compound & space group & system & functional & remark & result \\
\hline
cubic yttrium oxide & Ia-3 & bixbyite (Ia-3), pulled along [100], other stress components allowed to relax & DFT-r2SCAN & past the first instability in r2SCAN & E_strain at tensile strain ε = 24.4% 449.4 meV atom⁻¹; E_strain at tensile strain ε = 25% 466.8 meV atom⁻¹ \\
hexagonal Al1 N1 Ti2 & P6_3/mmc & MAX-phase structure under uniaxial tensile stress along [0001], lateral and shear stresses relaxed to zero & DFT-r2SCAN & - & E_strain at tensile strain ε = 15% 199.4 meV atom⁻¹; E_strain at tensile strain ε = 17.5% 257.4 meV atom⁻¹; E_strain at tensile strain ε = 20% 317.5 meV atom⁻¹; E_strain at tensile strain ε = 22.5% 377.9 meV atom⁻¹; E_strain at tensile strain ε = 25% 437.1 meV atom⁻¹ \\
CoSi2 & Fm-3m & fluorite-type structure, in tension along [211], other stresses relaxed & DFT-r2SCAN & past the first instability in r2SCAN & E_strain at tensile strain ε = 17.5% 177.1 meV atom⁻¹; E_strain at tensile strain ε = 20% 226.5 meV atom⁻¹; E_strain at tensile strain ε = 22.5% 280.2 meV atom⁻¹; E_strain at tensile strain ε = 25% 336.2 meV atom⁻¹; E_strain at tensile strain ε = 26.2% 363.9 meV atom⁻¹; E_strain at tensile strain ε = 27.5% 390.4 meV atom⁻¹ \\
cubic scandium trialuminide & Pm-3m & L1_2 structure, uniaxial strain normal to (110), lateral lattice fixed & DFT-r2SCAN & past the first instability in r2SCAN & E_strain at tensile strain ε = 24% 278.2 meV atom⁻¹; E_strain at tensile strain ε = 27% 326.5 meV atom⁻¹; E_strain at tensile strain ε = 30% 376.0 meV atom⁻¹; E_strain at tensile strain ε = 33% 426.4 meV atom⁻¹; E_strain at tensile strain ε = 36% 477.3 meV atom⁻¹; E_strain at tensile strain ε = 39% 528.1 meV atom⁻¹ \\
tetragonal titanium aluminide & P4/mmm & L1₀, hydrostatic tensile stress & DFT-r2SCAN & run without spin, though a magnetic state lies lower at the highest stress & deformation energy at mean linear strain εm = 12% 563.4 meV atom⁻¹; deformation energy at mean linear strain εm = 14% 725.8 meV atom⁻¹; deformation energy at mean linear strain εm = 16% 897.5 meV atom⁻¹; deformation energy at mean linear strain εm = 18% 1075.7 meV atom⁻¹; deformation energy at mean linear strain εm = 20% 1257.8 meV atom⁻¹ \\
cubic tungsten & Pm-3n & A15, tension ∥ [100], all other σij = 0 & DFT-r2SCAN & past the first instability in r2SCAN & E_strain at tensile strain ε = 30% 1064.6 meV atom⁻¹; E_strain at tensile strain ε = 32.5% 1175.3 meV atom⁻¹; E_strain at tensile strain ε = 35% 1285.0 meV atom⁻¹; E_strain at tensile strain ε = 37.5% 1393.4 meV atom⁻¹; E_strain at tensile strain ε = 40% 1500.0 meV atom⁻¹ \\
hexagonal vanadium disilicide & P6_222 & C40, tension ∥ [10-10], all other σij = 0 & DFT-r2SCAN & - & E_strain at tensile strain ε = 1% 1.5 meV atom⁻¹; E_strain at tensile strain ε = 2.5% 8.6 meV atom⁻¹; E_strain at tensile strain ε = 5% 31.6 meV atom⁻¹; E_strain at tensile strain ε = 7.5% 65.4 meV atom⁻¹; E_strain at tensile strain ε = 10% 107.1 meV atom⁻¹; E_strain at tensile strain ε = 12.5% 154.0 meV atom⁻¹ \\
Fe & Im-3m & in tension along [110], other stresses relaxed & DFT-PBEsol & past the first instability in PBEsol & E_strain at tensile strain ε = 15% 170.4 meV atom⁻¹; E_strain at tensile strain ε = 17.5% 220.6 meV atom⁻¹; E_strain at tensile strain ε = 20% 273.2 meV atom⁻¹; E_strain at tensile strain ε = 22.5% 327.6 meV atom⁻¹; E_strain at tensile strain ε = 25% 384.0 meV atom⁻¹; E_strain at tensile strain ε = 27.5% 442.3 meV atom⁻¹ \\
molybdenum & Im-3m & ordered substitutional alloy with Ge occupying 1/16 of the Mo sites, Mo15Ge (Pm-3m), neutral cell, [100] uniaxial tension with lateral and shear stresses relaxed & DFT-r2SCAN & - & E_strain at tensile strain ε = 1% 1.6 meV atom⁻¹; E_strain at tensile strain ε = 2.5% 9.8 meV atom⁻¹; E_strain at tensile strain ε = 5% 37.0 meV atom⁻¹; E_strain at tensile strain ε = 7.5% 78.0 meV atom⁻¹; E_strain at tensile strain ε = 10% 128.8 meV atom⁻¹; E_strain at tensile strain ε = 12.5% 185.3 meV atom⁻¹ \\
CoSi & P213 & B20 structure, in tension along [100], other stresses relaxed & DFT-r2SCAN & - & E_strain at tensile strain ε = 1% 0.9 meV atom⁻¹; E_strain at tensile strain ε = 2.5% 6.0 meV atom⁻¹; E_strain at tensile strain ε = 5% 22.4 meV atom⁻¹; E_strain at tensile strain ε = 7.5% 46.2 meV atom⁻¹; E_strain at tensile strain ε = 10% 75.1 meV atom⁻¹; E_strain at tensile strain ε = 12.5% 107.1 meV atom⁻¹ \\
NbAl3 & I4/mmm & D022 structure, in uniaxial strain normal to (110), lateral lattice held & DFT-r2SCAN & - & E_strain at tensile strain ε = 18% 321.3 meV atom⁻¹; E_strain at tensile strain ε = 21% 404.0 meV atom⁻¹; E_strain at tensile strain ε = 24% 487.7 meV atom⁻¹; E_strain at tensile strain ε = 27% 570.4 meV atom⁻¹ \\
hexagonal tantalum nitride & P-62m & ε phase, shear on (01-10) toward [2-1-10] with the other five stress components relaxed & DFT-r2SCAN & - & elastic strain energy per atom at a shear strain of 1.4% 1.2 meV atom⁻¹; elastic strain energy per atom at a shear strain of 3.5% 7.5 meV atom⁻¹; elastic strain energy per atom at a shear strain of 7% 29.7 meV atom⁻¹; elastic strain energy per atom at a shear strain of 10.5% 66.4 meV atom⁻¹; elastic strain energy per atom at a shear strain of 14% 116.5 meV atom⁻¹; elastic strain energy per atom at a shear strain of 17.5% 179.1 meV atom⁻¹ \\